r2SCAN+rVV10 predicts that (diethylamino)trimethylsilane adsorbed on TiN(100) (clean surface) (1.16 nm² cell) has a d_min(H_molecule–Ti_surface) of 2.38 Å and a net Bader charge of the adsorbed molecule of -0.08 e. r2SCAN+rVV10 predicts that H2 adsorbed on O-bound Ru(CO)3(TMM·H) complex from the reaction of Ru(TMM)(CO)3 (TMM = trimethylenemethane) with surface O-H on amorphous TiO2 having 4.1 OH per nm² (1.46 nm² cell) (remark: one patch of a glass that a learned potential made) has a d_min(H_molecule–Ti_surface) of 2.74 Å and a net Bader charge of the adsorbed molecule of 0.00 e.